Simulation summary

Pca2₁ ZrO2 with 6.25% Ce on the cation sites, film orientation (001), biaxial strain +2%, one Zr30Ce2O64 SQS, switching path: uniform, via Pbcm, oxygen through the cation planes / DFT-LDA (remark: not checked against measurements) / energy barrier for polarization reversal 127.7 meV per formula unit / ΔE(reversed − initial), same dopant site occupancy -0.1 meV per formula unit / half of the polarisation reversal 2P_s along the c-axis 69.4 μC cm⁻²